Computed values

Calculations on Y2AgZn3Al4 (P-4m2, #115) with r²SCAN yield a bulk modulus of 86 GPa.
Calculations on MnCu2Zn8 (P-1) with r²SCAN yield an unsigned quadrupole coupling constant (QCC) of Cu of 6.23 MHz and a position of the highest-frequency peak in the copper NQR spectrum of 3.17 MHz.